{"formula": "otherwise H-covered Si(001) with a (2×1) reconstruction", "case": "reaction SbH3(g) → SbH2* + H* (dissociative adsorption) at the two atoms of one dimer (bare Si and bare Si), cell cross-section 2.36 nm² parallel to the surface", "xc": "rev-vdW-DF2//r²SCAN+rVV10", "remark": "not checked against measurements", "precursor-state adsorption energy before reaction (negative = bound) [eV]": -0.66, "reaction energy relative to the separated reactants [eV]": -2.54}